DFT results

1. MnSbTe in P3m1: HSE net magnetization 1.0 μB/atom
2. HfAu2Al in Fm-3m, substitutional platinum impurity at the gold site, 1 out of 16: r2SCAN+SOC (remark: doubtful) density of states within about 0.4 eV of the Fermi energy 0.255 states/eV per atom